First-principles data

At the PBEsol ΔSCF on r2SCAN+rVV10 geometries level, a surface O atom (bonded to H and Hf, and to Ta of the adsorbate; 0.2 Å above the adsorbate-free surface's top heavy atom) beside the adsorbed product of the step O-H* + Ta(NtBu)(NEt2)3 → O-Ta(NtBu)(NEt2)2* + HNEt2 on OH-terminated amorphous HfO2 (6.7 OH nm⁻²) (coverage 0.84 per nm²) (remark: its lab check passed, but had no case like this; one small patch, and a learned potential made the glass; the product may have lower forms) shows an O 1s core-level binding energy (CLBE, from the surface's pre-adsorption vacuum level, aligned to one measured peak) of 536.39 eV and an E_B(O 1s) − E_B(substrate O 1s) of 1.88 eV.
According to PBEsol ΔSCF on r2SCAN geometries, an O atom (bonded to 1 Ti at 1.98 Å and 2 Hf at 2.12 Å; 2.4 Å from the defect's centre; 1.9 Å into the monoclinic HfO2(010) from the electrode's outer plane) at an O vacancy (4.1 Å into the monoclinic HfO2(010) from the electrode's outer plane) in a stack of TiN(001)/m-HfO2(010)/TiN(001) stack with 7.5 extra O atoms per nm² (remark: atoms' shifts narrowly missed their lab check; one small model of the interface; includes a wider rearrangement of the stack; atoms move off their sites; the defect has rebonded away from its first site; a lower structure may be missing; the oxide's binding energies are probably too high) has an O 1s CEBE (zero at E_F, scale calibrated to one measured line) of 530.50 eV.
At the r2SCAN ΔSCF on r2SCAN+rVV10 geometries level, an O atom (bonded to C, and to Ga of the surface) of intact adsorbed W(CO)6 on bare GaN(10-10) (coverage 1.01 per nm²) (remark: its lab check passed, but had no case like this; at best metastable, as a reacted form is lower) shows an O 1s core-level binding energy (CLBE, from the surface's pre-adsorption vacuum level, aligned to one measured peak) of 536.89 eV.
At the PBEsol ΔSCF on r2SCAN+rVV10 geometries level, a surface O atom (bonded to Si, and to V of the adsorbate; 0.3 Å below the adsorbate-free surface's top heavy atom) beside the adsorbed product of the step O-H* + V(NMe2)4 → O-V(NMe2)3* + HNMe2 on SiO2(101) (α-cristobalite, single SiOH: 4.9 nm⁻²) (coverage 0.61 per nm²) (remark: its lab check passed, but had no case like this; the product may have lower forms) shows an O 1s core-level binding energy (CLBE, from the surface's pre-adsorption vacuum level, aligned to one measured peak) of 536.42 eV and an E_B(O 1s) − E_B(substrate O 1s) of -1.52 eV.
According to r2SCAN ΔSCF on r2SCAN+rVV10 geometries, an O atom (bonded to C, and to Si of the surface; accepting an H bond from O) of intact adsorbed acetylacetone (enol) on clean Si(111)-(2×2) adatom–rest-atom surface (coverage 0.65 per nm²) (remark: the real surface's full reconstruction is left out; at best metastable, as a reacted form is lower) has an O 1s core-level binding energy (CLBE, from the surface's pre-adsorption vacuum level, aligned to one measured peak) of 536.75 eV.
According to HSE06 ΔSCF on r2SCAN+rVV10 geometries, a surface O atom (bonded to 2 Zn, and to Al of the adsorbate; 0.1 Å above the adsorbate-free surface's top heavy atom) beside the adsorbed product of the step AlMe2* → AlMe* + Me* (earlier: AlMe3 monomer dissociates at its bond to Me) on bare w-ZnO(10-10) (coverage 0.75 per nm²) (remark: its lab check passed, but had no case like this; the product may have lower forms) has an O 1s core-level binding energy (CLBE, from the surface's pre-adsorption vacuum level, aligned to one measured peak) of 535.12 eV and an E_B(O 1s) − E_B(substrate O 1s) of -0.25 eV.
According to HSE06 ΔSCF on r2SCAN+rVV10 geometries, a surface O atom (bonded to 2 Ga, and to Ti of the adsorbate; 1.8 Å below the adsorbate-free surface's top heavy atom) beside the adsorbed product of the step O-H* + TiCl4 → O-TiCl3* + HCl on hydroxylated β-Ga2O3(010), with 5.8 terminal OH and 5.8 bridging OH per nm² (coverage 0.73 per nm²) (remark: its lab check passed, but had no case like this; the product may have lower forms) has an O 1s core-level binding energy (CLBE, from the surface's pre-adsorption vacuum level, aligned to one measured peak) of 536.03 eV and an E_B(O 1s) − E_B(substrate O 1s) of 0.27 eV.
At the r2SCAN ΔSCF on r2SCAN+rVV10 geometries level, a surface O atom (bonded to 3 Al, and to S of the adsorbate; level with the adsorbate-free surface's top heavy atom) beside intact adsorbed SF4 on pristine α-Al2O3(0001) (coverage 0.73 per nm²) (remark: its lab check passed, but had no case like this; partly dissociated, with a bond stretched by over 18%; at best metastable, as a reacted form is lower) shows an O 1s core-level binding energy (CLBE, from the surface's pre-adsorption vacuum level, aligned to one measured peak) of 536.51 eV, an E_B(O 1s) − E_B(substrate O 1s) of 1.17 eV, an O 1s core-level shift excluding final-state screening, relative to the same line of the substrate of 1.45 eV and an O 1s final-state shift vs. the substrate line of -0.28 eV.
At the HSE06 ΔSCF on r2SCAN+rVV10 geometries level, a surface O atom (bonded to H and 3 In; 0.9 Å below the adsorbate-free surface's top heavy atom) beside reacted HBr (split into Br (on In) and H (on O)) on hydroxylated bixbyite In2O3(111), with 3.4 bridging OH per nm² (coverage 0.56 per nm²) (remark: its lab check passed, but had no case like this; other products may be lower) shows an O 1s core-level binding energy (CLBE, from the surface's pre-adsorption vacuum level, aligned to one measured peak) of 536.23 eV and an E_B(O 1s) − E_B(substrate O 1s) of 2.40 eV.
According to PBEsol ΔSCF on r2SCAN+rVV10 geometries, a surface O atom (bonded to 2 H and Al; donating an H bond to Cl, donating an H bond to O; level with the adsorbate-free surface's top heavy atom) beside intact adsorbed BCl3 on AlN(0001), with OH on three in four of the top Al atoms and H2O on the rest (coverage 1.00 per nm²) (remark: its lab check passed, but had no case like this; the slab has an unscreened polarization field; the surface is metastable, as it has a lower form; the slab's own field lowers the top's lines by roughly 0.55 eV against the substrate's; a bond of the surface opens) has an O 1s core-level binding energy (CLBE, from the surface's pre-adsorption vacuum level, aligned to one measured peak) of 538.01 eV.
According to PBEsol ΔSCF on r2SCAN+rVV10 geometries, a surface O atom (bonded to 3 La, and to Ti of the adsorbate; 1.0 Å below the adsorbate-free surface's top heavy atom) beside the adsorbed product of the step O-H* + TiCl4 → O-TiCl3* + HCl on hydroxylated hexagonal La2O3(0001) surface at a coverage of 10.0 OH nm⁻² (coverage 0.83 per nm²) (remark: its lab check passed, but had no case like this; one of several forms of this termination; the surface is metastable, as it has a lower form; the product may have lower forms; a little less sure, as it converged slowly) has an O 1s core-level binding energy (CLBE, from the surface's pre-adsorption vacuum level, aligned to one measured peak) of 533.66 eV.
According to PBEsol ΔSCF on r2SCAN+rVV10 geometries, an O atom (bonded to Si and Ge of the surface) of reacted RuO4 (split into O2Ru (on Ge and Si), O (on Si) and O (on Ge and Si)) on (100) surface of Si0.5Ge0.5 with each dimer capped by OH at silicon and H at germanium, the groups alternating sides along the row (coverage 0.82 per nm²) (remark: its lab check passed, but had no case like this; one random arrangement of the alloy; other products may be lower) has an O 1s core-level binding energy (CLBE, from the surface's pre-adsorption vacuum level, aligned to one measured peak) of 534.98 eV.
According to r2SCAN ΔSCF on r2SCAN+rVV10 geometries, an O atom (in C4H10AlO; bonded to C and Al; accepting an H bond from O) of the adsorbed product of the step O-H* + AlMe2(OiPr) → O-AlMe(OiPr)* + CH4 on amorphous Ta2O5 with 4.7 OH per nm² (coverage 0.79 per nm²) (remark: its lab check passed, but had no case like this; one small patch, and a learned potential made the glass; the surface is metastable, as it has a lower form; the product may have lower forms) has an O 1s core-level binding energy (CLBE, from the surface's pre-adsorption vacuum level, aligned to one measured peak) of 535.67 eV, an E_B(O 1s) − E_B(substrate O 1s) of 0.44 eV, an O 1s core-level shift excluding final-state screening, relative to the same line of the substrate of -0.90 eV and an O 1s final-state shift vs. the substrate line of 1.34 eV.
According to LAK ΔSCF on r2SCAN geometries, an O atom (bonded to 3 Hf at 2.03 to 2.27 Å and 1 La at 2.28 Å; bonded to the added La; 3.4 Å into the amorphous HfO2 from the electrode's outer plane) at La on Hf's site (2.7 Å into the amorphous HfO2 from the electrode's outer plane) in a stack of amorphous HfO2 sandwiched between Ti3AlC(001) electrodes (remark: atoms' shifts narrowly missed their lab check; one small model of the interface; the stack's own moments are left out; the oxide's binding energies are probably too high) has an O 1s CEBE (zero at E_F, scale calibrated to one measured line) of 531.09 eV.
At the r2SCAN ΔSCF on r2SCAN+rVV10 geometries level, an O atom (bonded to N and Si of the surface) of adsorbed atomic O on NH2- and NH-covered beta-phase Si3N4(10-10) (4.5 and 4.5 per nm², respectively) (coverage 0.76 per nm²) (remark: its lab check passed, but had no case like this; at best metastable, as a reacted form is lower; a bond of the surface opens; less sure, as electrons probably drifted into a level that the hole pulls down) shows an O 1s core-level binding energy (CLBE, from the surface's pre-adsorption vacuum level, aligned to one measured peak) of 536.43 eV.
At the RPBE ΔSCF on r2SCAN+rVV10 geometries level, an O atom (in C5O5W; bonded to C; O-C 1.14 Å; one of 3 alike) of the adsorbed product of the step W(CO)6 → W(CO)5* + CO* on bare Ir(111) surface (coverage 0.98 per nm²) (remark: its lab check passed, but had no case like this; the product may have lower forms) shows a binding energy of the O 1s photoemission line (zero at the Fermi level, calibrated using one measured line) of 532.06 eV.
At the r2SCAN ΔSCF on r2SCAN+rVV10 geometries level, an O atom (bonded to Ru, and to Ti of the surface; one of 2 alike) of intact adsorbed RuO4 on fully NH-covered TiN(111), with NH on the N sites that continue the bulk lattice (coverage 1.08 per nm²) (remark: its lab check passed, but had no case like this; an idealized termination; a bond of the surface opens) shows a binding energy of the O 1s photoemission line (zero at the Fermi level, calibrated using one measured line) of 529.60 eV.
At the PBEsol ΔSCF on r2SCAN+rVV10 geometries level, an O atom (bonded to C and Si, and to Ru of the surface; one of 2 alike) of intact adsorbed (3-aminopropyl)triethoxysilane on O(2×2)/Ru(0001) surface with hcp-site O at 1/4 ML coverage (coverage 0.57 per nm²) (remark: its lab check passed, but had no case like this) shows a binding energy of the O 1s photoemission line (zero at the Fermi level, calibrated using one measured line) of 532.35 eV.
At the PBEsol ΔSCF on r2SCAN geometries level, an O atom (bonded to 3 Al at 1.73 to 1.90 Å; bonded to the added Al; 2.8 Å into the amorphous Al2O3 from the electrode's outer plane) at Al on Mo's site (1.0 Å outside the electrode's outer plane) in a stack of amorphous Al2O3 sandwiched between Mo(110) electrodes with 6.2 additional O atoms/nm² (remark: atoms' shifts narrowly missed their lab check; one small model of the interface; the stack has a lower, rebuilt form; the oxide's binding energies are probably too high) shows an O 1s CEBE (zero at E_F, scale calibrated to one measured line) of 531.62 eV.
At the HSE06 ΔSCF on r2SCAN+rVV10 geometries level, an O atom (bonded to C, and to Si of the surface; accepting an H bond from O) of intact adsorbed acetone on amorphous Si2N2O (NH2: 1.7 nm⁻², OH: 3.4 nm⁻², NH: 3.4 nm⁻²) (coverage 0.85 per nm²) (remark: its lab check passed, but had no case like this; one small patch, and a learned potential made the glass; the surface is metastable, as it has a lower form) shows an O 1s core-level binding energy (CLBE, from the surface's pre-adsorption vacuum level, aligned to one measured peak) of 536.87 eV and an E_B(O 1s) − E_B(substrate O 1s) of 0.55 eV.
At the PBEsol ΔSCF on r2SCAN+rVV10 geometries level, an O atom (in C11H10Co2O5; bonded to C; O-C 1.18 Å) of the adsorbed product of the step CCTBA → CO* + C11H10Co2O5* (CCTBA dissociates at its Co-C bond) on bare Co(0001) (coverage 1.19 per nm²) (remark: its lab check passed, but had no case like this; the product may have lower forms) shows a binding energy of the O 1s photoemission line (zero at the Fermi level, calibrated using one measured line) of 531.28 eV.
At the r2SCAN ΔSCF on r2SCAN+rVV10 geometries level, an O atom (in OH; bonded to H, and to Ti of the surface) of the adsorbed product of the step H2O → OH* + H* (H2O dissociates at a bond to H) on pristine (110) facet of rutile-type TiO2 (coverage 0.87 per nm²) (remark: the product may have lower forms) shows an O 1s core-level binding energy (CLBE, from the surface's pre-adsorption vacuum level, aligned to one measured peak) of 537.06 eV, an E_B(O 1s) − E_B(substrate O 1s) of 1.00 eV, an O 1s core-level shift excluding final-state screening, relative to the same line of the substrate of -0.14 eV and an O 1s final-state shift vs. the substrate line of 1.14 eV.
At the PBEsol ΔSCF on r2SCAN+rVV10 geometries level, an O atom (bonded to H and C, and to Si of the surface) of intact adsorbed tBuOH on Si-terminated bare CoSi2(111) surface (outermost trilayer Si-Co-Si) (coverage 0.91 per nm²) (remark: its lab check passed, but had no case like this) shows a binding energy of the O 1s photoemission line (zero at the Fermi level, calibrated using one measured line) of 533.47 eV.
At the HSE06 ΔSCF on r2SCAN+rVV10 geometries level, an O atom (bonded to C, and to Zr of the surface; O-C 1.16 Å, O-surface Zr 2.49 Å; one of 2 alike) of intact adsorbed dicobalt hexacarbonyl tert-butylacetylene on bare m-ZrO2(-111) surface (coverage 0.75 per nm²) (remark: its lab check passed, but had no case like this; at best metastable, as a reacted form is lower; less sure, as electrons probably drifted into a level that the hole pulls down) shows an O 1s core-level binding energy (CLBE, from the surface's pre-adsorption vacuum level, aligned to one measured peak) of 538.21 eV and an E_B(O 1s) − E_B(substrate O 1s) of 3.03 eV.